DFT results

* amorphous gallium zinc oxide with an atomic Ga:Zn ratio of 2:1, Zn atom (neighbours O at 1.89, 2.00, 2.00 and 2.11 Å; nearest metal Ga at 3.11 Å; 5.13 Å from the defect) at an O vacancy holding one H (charge 0; as H on metal; the missing O was bonded to 3 Ga; nearest metals Ga at 2.2 Å, Ga at 2.3 Å, Ga at 2.4 Å, Ga at 2.7 Å and Zn at 3.0 Å): DFT (r2SCAN) (remark: not checked against measurements; a learned potential made the glass; the isotropic part lacks core polarization; this form is never the stable one in HSE06) isotropic ⁶⁷Zn hyperfine coupling 18.4 MHz, principal ⁶⁷Zn hyperfine value (smallest in size) 18.0 MHz, principal ⁶⁷Zn hyperfine value (middle in size) 18.4 MHz, principal ⁶⁷Zn hyperfine value (largest in size) 18.9 MHz
* amorphous indium zinc oxide with an atomic In:Zn ratio of 1:2, Zn atom (neighbours O at 1.90, 1.91 and 1.94 Å; nearest metal In at 2.97 Å; 1.89 Å from the defect) at an O vacancy with one H 2.0 Å away (charge 0; as H on metal; the missing O was bonded to 2 In and 2 Zn; the metals nearest to the vacant site are Zn at 1.9 Å, In at 2.0 Å, In at 2.2 Å, Zn at 3.0 Å and Zn at 3.3 Å): DFT (r2SCAN) (remark: not checked against measurements; a learned potential made the glass; it may ionize in a larger cell; the isotropic part lacks core polarization; this form is never the stable one in HSE06) isotropic ⁶⁷Zn hyperfine coupling 62.5 MHz, principal ⁶⁷Zn hyperfine value (smallest in size) 55.9 MHz, principal ⁶⁷Zn hyperfine value (middle in size) 57.9 MHz, principal ⁶⁷Zn hyperfine value (largest in size) 73.7 MHz
* amorphous indium zinc oxide with an atomic In:Zn ratio of 2:1, Zn atom (neighbours O at 1.94, 1.95, 1.99 and 2.00 Å; nearest metal Zn at 2.78 Å; 6.76 Å from the defect) at an O vacancy holding one H (charge 0; as H on metal; the missing O was bonded to 2 In and 2 Zn; nearest metals Zn at 1.8 Å, Zn at 2.1 Å, In at 2.5 Å, In at 2.8 Å and In at 3.1 Å): LAK on r2SCAN geometries (remark: not checked against measurements; a learned potential made the glass; it may ionize in a larger cell; the isotropic part lacks core polarization; this form is never the stable one in HSE06) isotropic ⁶⁷Zn hyperfine coupling 20.7 MHz, principal ⁶⁷Zn hyperfine value (smallest in size) 19.1 MHz, principal ⁶⁷Zn hyperfine value (middle in size) 19.6 MHz, principal ⁶⁷Zn hyperfine value (largest in size) 23.3 MHz
* amorphous Ga-Zn oxide (Ga:Zn = 1:2), Zn atom (neighbours O at 1.88, 1.90 and 1.92 Å; nearest metal Ga at 3.08 Å; 2.07 Å from the defect) at an O vacancy with one H 2.1 Å away (charge 0; as H on metal; the missing O was bonded to 1 Ga and 3 Zn; the metals nearest to the vacant site are Ga at 1.7 Å, Zn at 2.1 Å, Zn at 2.4 Å, Zn at 2.4 Å and Zn at 3.3 Å): LAK on r2SCAN geometries (remark: not checked against measurements; a learned potential made the glass; it may ionize in a larger cell; the isotropic part lacks core polarization; this form is never the stable one in HSE06) isotropic ⁶⁷Zn hyperfine coupling 1.7 MHz, principal ⁶⁷Zn hyperfine value (smallest in size) 0.0 MHz, principal ⁶⁷Zn hyperfine value (middle in size) -1.8 MHz, principal ⁶⁷Zn hyperfine value (largest in size) 7.0 MHz
* amorphous gallium zinc oxide with an atomic Ga:Zn ratio of 5:1, Zn atom (neighbours O at 1.96, 1.98, 2.01 and 2.03 Å; nearest metal Zn at 3.06 Å; 2.44 Å from the defect) at interstitial H (charge 0; as unbonded H; nearest metals Zn at 2.4 Å, Ga at 2.6 Å, Ga at 2.7 Å, Ga at 2.7 Å and Ga at 2.8 Å): LAK on r2SCAN geometries (remark: a learned potential made the glass; the isotropic part lacks core polarization; this form is never the stable one in HSE06) isotropic ⁶⁷Zn hyperfine coupling -11.1 MHz, principal ⁶⁷Zn hyperfine value (smallest in size) -10.7 MHz, principal ⁶⁷Zn hyperfine value (middle in size) -11.3 MHz, principal ⁶⁷Zn hyperfine value (largest in size) -11.4 MHz
* amorphous gallium zinc oxide with an atomic Ga:Zn ratio of 1:5, Zn atom (neighbours O at 1.92, 1.97, 1.99 and 2.04 Å; nearest metal Ga at 2.87 Å; 5.03 Å from the defect) at an O vacancy holding one H (charge 0; as H on metal; the missing O was bonded to 1 Ga and 2 Zn; nearest metals Ga at 1.8 Å, Zn at 1.9 Å, Zn at 1.9 Å, Zn at 3.2 Å and Zn at 3.3 Å): HSE06 on r2SCAN geometries (remark: not checked against measurements; a learned potential made the glass; it may ionize in a larger cell; the isotropic part lacks core polarization; this form is never the stable one in HSE06) isotropic ⁶⁷Zn hyperfine coupling 15.1 MHz, principal ⁶⁷Zn hyperfine value (smallest in size) 14.5 MHz, principal ⁶⁷Zn hyperfine value (middle in size) 14.6 MHz, principal ⁶⁷Zn hyperfine value (largest in size) 16.3 MHz
* a-InGaZnO (In:Ga:Zn = 1:3:6), Zn atom (neighbours O at 1.83 and 1.87 Å; nearest metal Ga at 2.62 Å; 2.04 Å from the defect) at an O vacancy holding one H (charge 0; as H on metal; the missing O was bonded to 2 Ga and 2 Zn; nearest metals Zn at 2.0 Å, Zn at 2.1 Å, Ga at 2.1 Å, Ga at 2.3 Å and Zn at 3.1 Å): HSE06 on r2SCAN geometries (remark: not checked against measurements; a learned potential made the glass; the isotropic part lacks core polarization; this form is never the stable one in HSE06) isotropic ⁶⁷Zn hyperfine coupling 176 MHz, principal ⁶⁷Zn hyperfine value (smallest in size) 160 MHz, principal ⁶⁷Zn hyperfine value (middle in size) 168 MHz, principal ⁶⁷Zn hyperfine value (largest in size) 200 MHz
* a-InGaZnO (In:Ga:Zn = 1:1:4), Zn atom (neighbours O at 1.93, 1.93 and 2.08 Å; nearest metal Zn at 2.64 Å; 1.68 Å from the defect) with the most spin in its sphere at an O vacancy with one H 2.3 Å away (charge 0; as H on metal; the missing O was bonded to 1 In and 3 Zn; the metals nearest to the vacant site are Zn at 1.7 Å, Zn at 1.8 Å, Zn at 1.8 Å, In at 2.3 Å and Ga at 3.6 Å): DFT (r2SCAN) (remark: not checked against measurements; a learned potential made the glass; it may ionize in a larger cell; the isotropic part lacks core polarization; this form is never the stable one in HSE06) isotropic ⁶⁷Zn hyperfine coupling 210 MHz, principal ⁶⁷Zn hyperfine value (smallest in size) 196 MHz, principal ⁶⁷Zn hyperfine value (middle in size) 203 MHz, principal ⁶⁷Zn hyperfine value (largest in size) 232 MHz